Calculations on orthorhombic Ba4SrCdO6 (space group Pmmm, #47) with PBE+D3 (remark: doubtful) yield a hole mass (harmonic mean over directions) of 0.942 m_e. Calculations on rhombohedral ordered In0.5Ga0.5S0.5Se0.5 (space group R3m, #160) with PBE+D3(BJ) yield a hole mass (harmonic mean over directions) of 0.243 m_e.